First-principles data

Compound & Symmetry & Case & Method & Remark & Result \\
\hline
B2 MnNi & Pm-3m & dilute Si solute & DFT-r2SCAN & it replaces Mn; with a chemical potential of -0.47 eV for the replaced atom & impurity solution energy relative to its pure element -0.62 eV \\
Sn$_2$SeS$_3$ & P$\bar{1}$, #2 & - & r2SCAN+rVV10 & - & energy above the ground-state hull 8 meV atom⁻¹; atomization energy per atom 3.64 eV/atom; calculated density 4.71 g/cc; E$_{form}$ (SOC) -0.489 eV/atom \\
low quartz (SiO$_2$) & - & nearest-neighbor Zr$_{Si}$–O$_{i}$ pair & DFT-HSE06 & - & charge-state transition level (+2/+1) referenced to the VBM 0.91 eV; charge-state transition level (+2/+1) under the CBM 6.87 eV; charge-state transition level (+1/0) referenced to the VBM 1.59 eV; charge-state transition level (+1/0) under the CBM 6.19 eV; charge-state transition level (0/-1) referenced to the VBM 3.69 eV; charge-state transition level (0/-1) under the CBM 4.09 eV \\
Lu$_{1.792}$Y$_{0.208}$O$_3$ & Ia$\bar{3}$, #206 & chemically disordered alloy & DFT-r2SCAN & - & ⟨d$_{NN}$(Y–O)⟩ 2.27 Å; ⟨d$_{NN}$(Lu–O)⟩ 2.23 Å \\